Calculations on Ba4Bi3InO12 in Im-3m with DFT-r2SCAN yield a Ba-site Vzz of -2.91 ×10²¹ V/m², a ηQ(Ba) of 0.00, an absolute value of eQV_zz/h at the barium nucleus of 16.6 MHz, a highest ν_NQR(Ba) of 8.30 MHz, a Bi-site Vzz of -11.8 ×10²¹ V/m² and a ηQ(Bi) of 0.00. With DFT-r2SCAN, we obtain for YIrCu4 in F-43m, #216 an Y-site Vzz of 0.00 ×10²¹ V/m², an Ir-site Vzz of 0.00 ×10²¹ V/m², a Cu-site Vzz of -0.75 ×10²¹ V/m², a ηQ(Cu) of 0.00, an absolute value of eQV_zz/h at the copper nucleus of 4.01 MHz and a highest ν_NQR(Cu) of 2.00 MHz.